First-principles data

Compound; Symmetry; Case; Method; Remark; Result
Bi8 Mo7 S12 Se14; P1; -; G0W0 with spin-orbit coupling; -; computed electronic band gap 0.22 eV
F35 Li6 Nb5 O1 W1; P1; -; G0W0 with spin-orbit coupling; -; computed electronic band gap 4.99 eV
ScHfN2; R-3m; -; r²SCAN; -; bulk modulus 244 GPa
LiMn6Ge6; P6/mmm; -; r²SCAN; -; bulk modulus 125 GPa
As1 Ni1 Sc1; P63/mmc; -; r²SCAN; -; magnetization M 0.00 μB/atom
Lu2 Pb1 Se4(1 0 0) surface; Pnma; -; r2SCAN+rVV10; -; surface formation energy 0.66 J m⁻²
Ba3GaN3; Cmcm; -; HSE06; -; computed direct band gap 1.57 eV
Se5 Sr2 Te1; Cmm2; -; r²SCAN; -; cell volume per atom 27.2 Å³ per atom
ditellurium pentoxide; P21; -; HSE06; -; computed electronic band gap 3.22 eV
Ba1 Ca1 H4(0 1 0) surface; Pnma; -; r²SCAN; perhaps lowered by a distortion; surface formation energy 0.35 J m⁻²
Li2ThTe3; Fddd; (103) surface; r²SCAN; -; surface formation energy 0.35 J m⁻²
bismuth tantalate; C2/c; -; r²SCAN; -; magnetization M 0.00 μB/atom
As1 Sc4 Se3; I4/mmm; -; r²SCAN; -; "surface energy γ of the lowest-energy face in its most stable termination 0.48 J m⁻²; Φ (lowest-energy face, lowest-energy termination) 2.97 eV"
TiNb2Si6; C222; interstitial H; r²SCAN; -; "binding energy of an extra hydrogen atom to the host lattice -0.56 eV; change in cell volume induced by one extra hydrogen atom 2.4 Å3; change in total cell magnetisation on addition of one hydrogen atom 0.00 μB"
Ba2 Mo1 O8 W1; I-4; -; r²SCAN; -; "G-modulus 26 GPa; modulus of elasticity 69 GPa"
As4 Sr3(1 1 1) surface; Fdd2; -; r2SCAN+rVV10; -; surface formation energy 0.68 J m⁻²